Simulation summary

platinum titanium oxide (PtTiO4) (I4_1md, No. 109)
functional: DFT (r2SCAN)
volumetric mass density: 7.94 g/cc
decomposition energy (negative if stable): 18 meV per atom
cohesion energy: 5.58 eV/atom

HfTe (P-6m2)
functional: DFT (PBEsol)
volumetric mass density: 11.21 g/cc
decomposition energy (negative if stable): -13 meV per atom
N(EF): 0.08 per eV per atom

magnesium chromium hydride (Mg2CrH6) (C2/c, No. 15)
functional: DFT (r2SCAN)
volumetric mass density: 2.27 g/cc
decomposition energy (negative if stable): 39 meV per atom
cohesion energy: 2.48 eV/atom

yttrium tin silicide (YSnSi) (Cmcm, No. 63)
functional: rev-vdW-DF2
volumetric mass density: 5.71 g/cc
decomposition energy (negative if stable): 39 meV per atom
N(EF): 0.43 per eV per atom

Ac3ThBi4 intermetallic (Cmmm, No. 65)
functional: DFT (r2SCAN)
volumetric mass density: 9.31 g/cc
decomposition energy (negative if stable): 0 meV per atom
cohesion energy: 4.36 eV/atom
N(EF): 0.32 per eV per atom

GdFeCo intermetallic (Imma, No. 74)
functional: DFT (r2SCAN)
volumetric mass density: 9.21 g/cc
decomposition energy (negative if stable): 62 meV per atom
cohesion energy: 4.56 eV/atom
N(EF): 0.45 per eV per atom

magnesium iron hydride (MgFeH3) (Pm-3m, No. 221)
functional: DFT (r2SCAN)
volumetric mass density: 3.89 g/cc
decomposition energy (negative if stable): 169 meV per atom
cohesion energy: 2.80 eV/atom
N(EF): 0.08 per eV per atom

Bi2N7P3 (P-42_1m, No. 113)
functional: DFT (r2SCAN)
volumetric mass density: 6.92 g/cc
decomposition energy (negative if stable): 47 meV per atom
cohesion energy: 4.26 eV/atom

Y2Ir2O7 (Fd-3m)
functional: DFT (r2SCAN)
volumetric mass density: 8.53 g/cc
decomposition energy (negative if stable): -26 meV per atom
cohesion energy: 6.16 eV/atom
N(EF): 0.25 per eV per atom

Al2TiO5 (Pnma)
functional: DFT (r2SCAN)
volumetric mass density: 3.64 g/cc
decomposition energy (negative if stable): 89 meV per atom
cohesion energy: 6.48 eV/atom
measured: Al2TiO5 (orthorhombic, Cmcm): density 3.67 g/cm³ (298 K)

cesium potassium nickel oxide (Cs4KNiO4) (P2_1/c, No. 14)
functional: r2SCAN+U
volumetric mass density: 4.45 g/cc
decomposition energy (negative if stable): 16 meV per atom

MgSn3 intermetallic (Pm-3m, No. 221)
functional: DFT (r2SCAN)
volumetric mass density: 6.19 g/cc
decomposition energy (negative if stable): 183 meV per atom
cohesion energy: 2.76 eV/atom
N(EF): 0.34 per eV per atom